Simulation summary

- atomic Ti adsorbed on Si/Ti-terminated Ti5Si3(0001): rev-vdW-DF2 shortest bond between an Ti atom of the adsorbate and an Ti atom of the surface 2.49 Å, shortest adsorbate-to-substrate Ti–Si bond distance 2.57 Å
- SrTiO3 (perovskite, 4 f.u. cell, 1 Ba in place of Sr), film orientation: (001), biaxial strain: -1%, SG: P4mm, axes: pseudocubic, a ≤ b: PBEsol on r2SCAN+rVV10 geometries (remark: not checked against measurements; for one orientation of the dopants) avg. Ti Born effective charge (BEC, aa component) 7.21 e, mean Ti BEC along b 7.21 e, ⟨Z*cc⟩ of Ti 6.28 e, avg. O Born effective charge (BEC, aa component) -3.27 e, mean O BEC along b -3.27 e, ⟨Z*cc⟩ of O -2.98 e